CGe₂Pb₂Si (space group P3m1, no. 156) by rev-vdW-DF2 (remark: doubtful: it includes the strain energy of another functional's geometry) → energy of mixing ΔE_mix (reference states: Pb₂SiGe₃ and Pb₂SiC₃, both in space group P3m1) 68.19 meV per atom
Pb2SiGeC2 (space group P3m1) by r2SCAN (remark: doubtful: the cell and its end members may not have kept one structure) → energy of mixing ΔE_mix (reference states: Pb₂SiGe₃ and Pb₂SiC₃, both in space group P3m1) -71.71 meV per atom